Calculated properties

1. Ta2Sn2O7 [C2/m]: DFT-r2SCAN density 7.680 g/cm³, mean distance to the nearest neighbour 1.951 Å, lattice constant a 8.145 Å, lattice constant b 6.888 Å, lattice constant c 5.491 Å, β of the conventional cell 93.04 ° [measured: Ta2Sn2O7 (sukulaite, Fd-3m): density = 8.33 g/cm³ (synthetic)]
2. CsNO2 [P3121]: DFT-PBEsol bulk modulus 17 GPa